Calculated properties

crystal  space group  system  theory  remark  result
monoclinic Ba$_2$Ir$_3$O$_8$  #12  Cl$_{\mathrm{O}}$ defect (site 2 of 3), 1 of 16 replaced  DFT-r2SCAN  doubtful: the average over energy may be far from the value at the Fermi level itself, and can even change the other way  density of states within about 0.4 eV of the Fermi level 0.390 states/eV per atom
rhombohedral Zr$_3$CN  #160  Ti$_{\mathrm{Zr}}$ defect (next to 3 N), 1 of 21 replaced  DFT-HSE06  -  density of states within about 0.4 eV of the Fermi level 0.352 states/eV per atom; spin polarisation near the Fermi level -18.73 %; net spin moment of the cell 3.538 μB; largest spin moment on one atom 0.161 μB
trigonal Ga$_2$Al$_6$N$_7$P  #156  Zn$_{\mathrm{Ga}}$ defect (next to 1 N), x_Zn = 25%  optPBE-vdW  -  density of states within about 0.4 eV of the Fermi level 0.052 states/eV per atom
orthorhombic FePtCu  #44  Fe$_{\mathrm{Cu}}$ (q = 0) defect, 27-site supercell  DFT-r2SCAN  -  density of states within about 0.4 eV of the Fermi level 0.533 states/eV per atom; spin polarisation near the Fermi level -48.53 %; net spin moment of the cell 34.47 μB; largest spin moment on one atom 3.286 μB
tetragonal SrPd$_2$Au$_4$  #139  Vac$_{\mathrm{Pd}}$ (q = 0) defect, 28-site supercell  AM05  -  density of states within about 0.4 eV of the Fermi level 0.359 states/eV per atom
cubic Cu$_3$AsS$_4$  #215  Pb$_{\mathrm{As}}$ defect, 1 of 4 replaced  OFR2  -  density of states within about 0.4 eV of the Fermi level 0.427 states/eV per atom
Hf2ZrNi  P4/mmm  -  AM05  -  density of states within about 0.4 eV of the Fermi level 0.968 states/eV per atom
Sc2SeS  P63/mmc  neutral Sc vacancy, 32-atom cell  HSE03  doubtful: the average over energy may be far from the value at the Fermi level itself, and can even change the other way  density of states within about 0.4 eV of the Fermi level 0.343 states/eV per atom
monoclinic Ti$_4$RuIr$_7$Al$_4$  #12  dopants on nearby sites  DFT-HSE06  -  density of states within about 0.4 eV of the Fermi level 0.220 states/eV per atom
Hf3Zr2TaN6  P3m1  -  HSE03  -  density of states within about 0.4 eV of the Fermi level 0.240 states/eV per atom
tetragonal Pt$_6$AgSn  #123  Li$_{\mathrm{Ag}}$ defect, 1 of 4 replaced  DFT-PBEsol  -  density of states within about 0.4 eV of the Fermi level 0.815 states/eV per atom
cubic LaTa$_4$O$_{12}$  #229  La$_{\mathrm{i}}$ (q = 0) defect, 34-site supercell  HISS  -  density of states within about 0.4 eV of the Fermi level 0.122 states/eV per atom
Lu5ScRu4Al2  I4/mmm  -  DFT-PBEsol  -  density of states within about 0.4 eV of the Fermi level 0.547 states/eV per atom; energy of mixing from Sc3Ru2Al and Lu3Ru2Al in the P4/mmm structure 12.93 meV/atom
hexagonal Mg$_2$NiSi  #194  (10$\bar{1}$0) surface, 10.6 Å thick film  v2-sregTM  -  density of states within about 0.4 eV of the Fermi level 0.364 states/eV per atom
Cr3Si  Pm-3n  Pt substituting for Si, 1 in 8  HSEsol  -  density of states within about 0.4 eV of the Fermi level 0.510 states/eV per atom
hexagonal Ti$_2$N$_2$S  #194  P$_{\mathrm{S}}$ defect, 1 of 6 replaced  DFT (LDA)  -  density of states within about 0.4 eV of the Fermi level 0.162 states/eV per atom
A15 V3Sb  Pm-3n  In substituting for Sb, 1 in 8  DFT-PBEsol  -  density of states within about 0.4 eV of the Fermi level 1.005 states/eV per atom
cubic Rb$_2$NbCl$_6$  #225  -  r2SCAN+SOC  -  density of states within about 0.4 eV of the Fermi level 0.786 states/eV per atom
cubic K$_2$NbRuO$_6$  #225  -  r2SCAN+rVV10  -  density of states within about 0.4 eV of the Fermi level 0.462 states/eV per atom
Nb3WO6  P1  -  DFT-HSE06  doubtful: the cell's symmetry or starting geometry may have kept it from a lower structure  density of states within about 0.4 eV of the Fermi level 0.474 states/eV per atom
trigonal Co$_3$Pd$_2$Ni$_3$  #156  Fe$_{\mathrm{Ni}}$ defect (site 2 of 3), x_Fe = 16.7%  DFT (LDA)  -  density of states within about 0.4 eV of the Fermi level 1.216 states/eV per atom; spin polarisation near the Fermi level -62.37 %; net spin moment of the cell 17.39 μB; largest spin moment on one atom 2.630 μB
orthorhombic InAu$_3$Sb  #59  -  DFT-r2SCAN  -  density of states within about 0.4 eV of the Fermi level 0.373 states/eV per atom
trigonal Hf$_2$TaSe$_3$Te$_3$  #156  -  TM  -  density of states within about 0.4 eV of the Fermi level 0.366 states/eV per atom
TaNb2WS8  Imm2  neutral S vacancy (site 3 of 4), 24-atom cell  rVV10  -  density of states within about 0.4 eV of the Fermi level 0.456 states/eV per atom